Crystal  Case  Method  Remark  Result
amorphous In-Ga-Zn-O (In:Ga:Zn = 10:1:1)  O atom (bonded to 3 In and 1 Zn; 3.37 Å from the defect) at an O vacancy (charge 0; the missing O was bonded to 3 In and 1 Zn; nearest metals In at 2.1 Å, In at 2.1 Å, Zn at 2.6 Å, In at 2.9 Å and Zn at 3.7 Å)  DFT-r2SCAN  not checked against measurements; a learned potential made the glass; with the core hole its sign may differ  initial-state oxygen 1s core-electron binding energy minus its mean value in the film without defects -0.05 eV; initial-state O 1s core-level binding energy shift relative to the same atom in the defect-free structure -0.28 eV
short-circuited metal-insulator-metal stack (metal: Mo(110), insulator: wurtzite Al0.67Sc0.33N(0001))  8 cation planes thick, ordered alloy with zigzag chains of the rarer cation, bcc Mo strained to fit the film, abrupt single-domain model, with Hf in place of all the outermost cations at its top interface, polarized toward the top interface, planes counted from the interface that the polarization points away from  r2SCAN+rVV10  not checked against measurements  cation ⟨q_Bader⟩ in cation layer 1 2.18 e; cation ⟨q_Bader⟩ in cation layer 2 2.22 e; cation ⟨q_Bader⟩ in cation layer 3 2.23 e; cation ⟨q_Bader⟩ in cation layer 4 2.22 e; cation ⟨q_Bader⟩ in cation layer 5 2.22 e; cation ⟨q_Bader⟩ in cation layer 6 2.22 e
initially bare TiN(100), after adding 8.4 O per nm²  one impact of a neutral 25 eV Ar atom, incident along the normal, aimed at a point 0.1 Å from the highest Ti atom, on a line that passes 0.10 Å from Ti at the top and 1.90 Å from O 0.2 Å above the top, slab at 0 K, depths below the host's highest atom, negative above it  r2SCAN molecular dynamics  one trajectory, not a mean  instantaneous penetration depth of the projectile at 44.8 fs -1.54 Å; instantaneous penetration depth of the projectile at 63.7 fs -2.15 Å; instantaneous penetration depth of the projectile at 82 fs -2.77 Å
(001)-oriented polar orthorhombic Hf0.5Zr0.5O2 (space group Pca2_1) between short-circuited titanium-terminated TiN(111) electrodes  8 cation planes thick, ordered alloy, rock-salt TiN strained to fit the film, abrupt single-domain model, polarization counted from cubic fluorite, polarized from bottom to top, with one added O atom in the top electrode, one per 79 Å², neutral cell, planes counted from the interface that the polarization points away from  r2SCAN+rVV10  not checked against measurements; an electrode reconstructed; the defect may be spread over several sites; the film became distorted at an interface  Fermi-level density of states of cation layer 1 0.23 per eV per cation; Fermi-level density of states of cation layer 2 0.014 per eV per cation; Fermi-level density of states of cation layer 3 0.0020 per eV per cation; Fermi-level density of states of cation layer 4 0.00033 per eV per cation; Fermi-level density of states of cation layer 5 0.0011 per eV per cation; Fermi-level density of states of cation layer 6 0.015 per eV per cation